When a hexagonal NbSe2(0001)/cubic La(111) stack is calculated with r2SCAN+rVV10, the work of separation (WoS) is 2.63 J/m^2, the shortest nearest-neighbour distance across the interface is 3.01 Å and the contact potential difference (CPD) is 2.50 eV. We ran r2SCAN+rVV10 with HSE06 band edges on SiH on In2Se3-tet and found that its Ec(SiH) - Ec(In2Se3-tet) is 1.37 eV. We ran HSE06 + spin-orbit coupling on Ge/Si0.25Ge0.71875Sn0.03125 on Ge(110) and found that its Ec(Si0.25Ge0.71875Sn0.03125) - Ec(Ge) is 0.0153 eV, its Ev(Ge) - Ev(Si0.25Ge0.71875Sn0.03125) is 0.131 eV, its computed band gap of Ge is 0.716 eV and its computed band gap of Si0.25Ge0.71875Sn0.03125 is 0.862 eV. We ran r2SCAN+rVV10 on F-43m GaSb(100) on Pnnm RuP2(101) and found that its work of separation (WoS) is 2.16 J/m^2, its shortest nearest-neighbour distance across the interface is 2.56 Å and its interface dipole potential step ΔV is 0.325 eV. When the Hf-Ti-W compound HfTi2W in Fm-3m is calculated with r2SCAN, the volume is 18 Å³ per atom. We ran r2SCAN+rVV10 on a cubic LiBr(100)/normal spinel MgIn2S4(100) stack and found that its work of separation (WoS) is 0.241 J/m^2, its shortest nearest-neighbour distance across the interface is 2.53 Å and its interface dipole potential step ΔV is -0.262 eV. We ran r2SCAN+rVV10 on R-3m Sb(01-15) on R-3c GaF3(0001) and found that its shortest nearest-neighbour distance across the interface is 2.58 Å and its interface dipole potential step ΔV is -3.47 eV. We ran HSE06 + spin-orbit coupling on the interface of In0.0625Ga0.9375As0.6875P0.3125 with AlAsP (P fraction 0.625) (substrate: GaAs(001)) and found that its Ec(AlAs0.375P0.625) - Ec(In0.0625Ga0.9375As0.6875P0.3125) is -0.249 eV, its Ev(In0.0625Ga0.9375As0.6875P0.3125) - Ev(AlAs0.375P0.625) is 0.670 eV, its computed band gap of In0.0625Ga0.9375As0.6875P0.3125 is 1.47 eV and its computed band gap of AlAs0.375P0.625 is 1.90 eV.